DFT results

## a Si dangling bond (backed by three C) near the interface of SiO2 on 4H-SiC(1-100), 0.3 Å into the 4H-SiC from interface 2, total charge 0, reaction: Si• + H2 → Si-H + H
RPBE results
remark: one path at one site in one model; the end was held apart, and is no minimum; the same calculation in HSE06 missed its lab check
energy of the final state with respect to the neutral dangling bond plus free H2: 1.33 eV